{"compound": "amorphous Ga-Zn-O with Ga:Zn = 1:1", "system": "O atom (bonded to 2 Ga and 2 Zn; to 2 Ga and 1 Zn without the defect; 3.11 Å from the defect) at interstitial H (charge -1; as a hydroxyl; nearest metals Zn at 2.2 Å, Zn at 2.4 Å, Ga at 2.5 Å, Ga at 3.0 Å and Ga at 3.0 Å)", "method": "HSE06 on r2SCAN geometries", "remark": "such values missed their lab check; a learned potential made the glass; metals trap two of the electrons; includes a lasting rearrangement of the glass", "¹⁷O quadrupolar coupling constant C_Q [MHz]": -3.33}
{"compound": "amorphous In-Ga-Zn-O (In:Ga:Zn = 1:1:2)", "system": "O atom (bonded to 1 In, 1 Ga and 1 Zn; 3.49 Å from the defect) at interstitial H (charge -1; as a hydroxyl; nearest metals Zn at 2.5 Å, Zn at 2.6 Å, Ga at 2.7 Å, In at 2.9 Å and Zn at 3.0 Å)", "method": "LAK on r2SCAN geometries", "remark": "such values missed their lab check; a learned potential made the glass; metals trap two of the electrons, and in HSE06 such forms are almost never as stable as charge +1; includes a lasting rearrangement of the glass", "¹⁷O quadrupolar coupling constant C_Q [MHz]": 4.39}
{"compound": "amorphous In-Ga-Zn-O (In:Ga:Zn = 5:1:3)", "system": "O atom (of a hydroxyl; neighbours In at 2.12 Å (which has 5 O), In at 2.25 Å (6 O), In at 2.44 Å (6 O); H at 1.042 Å; 1.04 Å from the defect) at interstitial H (charge +1; as a hydroxyl; nearest metals In at 2.6 Å, In at 2.6 Å, In at 2.7 Å, In at 2.7 Å and In at 2.8 Å)", "method": "LAK on r2SCAN geometries", "remark": "such values missed their lab check; a learned potential made the glass", "¹⁷O quadrupolar coupling constant C_Q [MHz]": 3.51, "electric field gradient asymmetry parameter": 0.54}
{"compound": "amorphous Ga-Zn-O with Ga:Zn = 2:1", "system": "O atom (bonded to 2 Ga and 1 Zn; 2.80 Å from the defect) at interstitial H (charge -1; as H on metal; nearest metals Ga at 1.6 Å, Ga at 2.5 Å, Ga at 2.9 Å, Ga at 3.0 Å and Ga at 3.2 Å)", "method": "LAK on r2SCAN geometries", "remark": "such values missed their lab check; a learned potential made the glass; usually not the lowest form at this charge", "¹⁷O quadrupolar coupling constant C_Q [MHz]": 5.55}
{"compound": "amorphous In-Ga oxide (In:Ga = 1:5)", "system": "O atom (bonded to 3 Ga; 3.88 Å from the defect) at an O vacancy holding one H (charge +1; as H on metal; the missing O was bonded to 4 Ga; nearest metals Ga at 1.9 Å, Ga at 2.2 Å, Ga at 2.3 Å, Ga at 2.5 Å and Ga at 3.3 Å)", "method": "LAK on r2SCAN geometries", "remark": "such values missed their lab check; a learned potential made the glass", "¹⁷O quadrupolar coupling constant C_Q [MHz]": 5.09}
{"compound": "amorphous In-Zn oxide (In:Zn = 1:2)", "system": "O atom (bonded to 1 In and 3 Zn at 1.94 to 2.11 Å), defect-free, quenched sample 6", "method": "HSE06 on r2SCAN geometries", "remark": "such values missed their lab check; a learned potential made the glass", "¹⁷O quadrupolar coupling constant C_Q [MHz]": 1.68}
{"compound": "amorphous In-Ga-Zn oxide (In:Ga:Zn = 4:1:1)", "system": "O atom (bonded to 4 In; 3.89 Å from the defect) at an O vacancy (charge +2; the missing O was bonded to 3 In; nearest metals In at 2.3 Å, In at 2.4 Å, In at 2.8 Å, In at 3.6 Å and In at 3.6 Å)", "method": "LAK on r2SCAN geometries", "remark": "such values missed their lab check; a learned potential made the glass; includes a lasting rearrangement of the glass", "¹⁷O quadrupolar coupling constant C_Q [MHz]": 4.00}
{"compound": "amorphous In-Ga-Zn-O (In:Ga:Zn = 1:2:1)", "system": "O atom (bonded to 1 In and 2 Ga; 3.32 Å from the defect) at interstitial H (charge -1; as a hydroxyl; nearest metals In at 2.6 Å, In at 2.6 Å, Ga at 2.7 Å, Ga at 2.8 Å and Ga at 3.0 Å)", "method": "DFT-r2SCAN", "remark": "such values missed their lab check; a learned potential made the glass; metals trap two of the electrons, and in HSE06 such forms are almost never as stable as charge +1; includes a lasting rearrangement of the glass", "¹⁷O quadrupolar coupling constant C_Q [MHz]": 5.02, "electric field gradient asymmetry parameter": 0.48}
{"compound": "amorphous In-Ga-Zn-O (In:Ga:Zn = 10:1:1)", "system": "O atom (bonded to 4 In; 3.90 Å from the defect) at an O vacancy with one H 3.6 Å away (charge -1; as H on metal; the missing O was bonded to 3 In and 1 Zn; the metals nearest to the vacant site are In at 1.7 Å, In at 2.0 Å, In at 2.3 Å, In at 3.5 Å and In at 3.9 Å)", "method": "HSE06 on r2SCAN geometries", "remark": "such values missed their lab check; a learned potential made the glass; it may ionize in a larger cell; metals trap two of the electrons, and in HSE06 such forms are almost never as stable as charge +1", "¹⁷O quadrupolar coupling constant C_Q [MHz]": 1.71}
{"compound": "amorphous In-Ga-Zn-O (In:Ga:Zn = 1:3:6)", "system": "O atom (bonded to 2 In and 1 Zn; to 2 In and 2 Zn without the defect; 3.93 Å from the defect) at an O vacancy holding one H (charge -1; as H on metal; the missing O was bonded to 1 In, 1 Ga and 2 Zn; nearest metals Zn at 1.6 Å, Zn at 1.8 Å, Ga at 2.2 Å, In at 2.3 Å and Zn at 2.6 Å)", "method": "DFT-r2SCAN", "remark": "such values missed their lab check; a learned potential made the glass; it may ionize in a larger cell; metals trap two of the electrons, and in HSE06 such forms are almost never as stable as charge +1", "¹⁷O quadrupolar coupling constant C_Q [MHz]": 4.45, "electric field gradient asymmetry parameter": 0.82}
{"compound": "amorphous In-Ga-O with In:Ga = 3:1", "system": "O atom (bonded to 3 In and 1 Ga at 1.99 to 2.20 Å), sample 8, generated by quenching, no defect introduced", "method": "HSE06 on r2SCAN geometries", "remark": "such values missed their lab check; a learned potential made the glass", "¹⁷O quadrupolar coupling constant C_Q [MHz]": 2.86}
{"compound": "amorphous In-Ga-O with In:Ga = 1:1", "system": "O atom (bonded to 1 In and 2 Ga at 1.84 to 2.15 Å), sample 5, generated by quenching, no defect introduced", "method": "DFT-r2SCAN", "remark": "such values missed their lab check; a learned potential made the glass", "¹⁷O quadrupolar coupling constant C_Q [MHz]": 5.23, "electric field gradient asymmetry parameter": 0.30}
{"compound": "amorphous In-Ga-Zn-O (In:Ga:Zn = 2:3:1)", "system": "O atom (neighbours Ga at 1.88 Å (which has 4 O), In at 2.13 Å (5 O), In at 2.17 Å (6 O); 2.78 Å from the defect) at an O vacancy (charge +2; the missing O was bonded to 2 In, 1 Ga and 1 Zn; nearest metals In at 2.0 Å, Zn at 2.0 Å, In at 2.4 Å, Ga at 2.6 Å and Ga at 3.6 Å)", "method": "LAK on r2SCAN geometries", "remark": "such values missed their lab check; a learned potential made the glass", "¹⁷O quadrupolar coupling constant C_Q [MHz]": 4.13, "electric field gradient asymmetry parameter": 0.08}
{"compound": "a-InGaZnO4 (cooling rate 3 K/ps)", "system": "O atom (bonded to 1 In, 1 Ga and 1 Zn at 1.83 to 2.15 Å) (the lower in coupling of 2 such), sample 6, generated by quenching, no defect introduced", "method": "HSE06 on r2SCAN geometries", "remark": "such values missed their lab check; a learned potential made the glass", "¹⁷O quadrupolar coupling constant C_Q [MHz]": 4.64}
{"compound": "amorphous In-Ga-Zn oxide (In:Ga:Zn = 1:4:1)", "system": "O atom (neighbours Ga at 1.82 Å (which has 4 O), In at 2.17 Å (6 O), Ga at 2.24 Å (5 O); 3.92 Å from the defect) at an O vacancy (charge +2; the missing O was bonded to 2 Ga and 1 Zn; nearest metals Ga at 2.2 Å, Zn at 2.5 Å, Ga at 2.9 Å, Ga at 3.0 Å and Ga at 3.2 Å)", "method": "DFT-r2SCAN", "remark": "such values missed their lab check; a learned potential made the glass; includes a lasting rearrangement of the glass", "¹⁷O quadrupolar coupling constant C_Q [MHz]": 4.58, "electric field gradient asymmetry parameter": 0.27}
{"compound": "amorphous In-Zn-O with In:Zn = 1:1", "system": "O atom (bonded to 1 In and 2 Zn; 1.91 Å from the defect) at interstitial H (charge -1; as a hydroxyl; nearest metals Zn at 2.5 Å, Zn at 2.5 Å, In at 2.6 Å, In at 2.9 Å and In at 3.1 Å)", "method": "HSE06 on r2SCAN geometries", "remark": "such values missed their lab check; a learned potential made the glass; it may ionize in a larger cell; metals trap two of the electrons, and in HSE06 such forms are almost never as stable as charge +1; includes a lasting rearrangement of the glass", "¹⁷O quadrupolar coupling constant C_Q [MHz]": 3.53}